DFT results

TASK on r2SCAN geometries gives Zn2SnO4 (P4122) with 6.25% of the Zn sites occupied by Zr (1.5×10²¹ cm⁻³) (periodic supercell, dopant charge state q = 0, site next to 6 O, undoped r2SCAN cell parameters, site point group 2, SOC not included) (remark: not checked against measurements; another form is close in energy, and other methods may prefer it) a first moment of the second-lowest Zr d-derived conduction-band level, measured from the VBM of 5.31 eV, a lower edge of the second-lowest Zr d resonance in the conduction band relative to the valence band maximum of 4.94 eV, a top of the second-lowest Zr d level in the conduction band above the valence band edge of 5.72 eV, an occupation of the second-lowest Zr d level in the conduction band of 0.0 % and a percentage of the second-lowest Zr d level in the conduction band residing on the Zr atom of 56 %.